Formula & Symmetry & Functional & Total e–ph coupling constant & Σλ_ν/λ for the three lowest phonon branches (ν = 1–3) [%] & Critical temperature for superconductivity [K] & Anisotropic T$_{c}$ [K] & Electronic heat capacity coefficient renormalised by electron-phonon coupling [mJ/(K² mol of formula units)] & Spin-summed density of states at the Fermi energy [per eV per atom] \\
\hline
Pt$_{4}$Si & P4/nmm & r2SCAN & 0.29 & 21 & 0.00 & 0.00 & 7.0 & 0.46 \\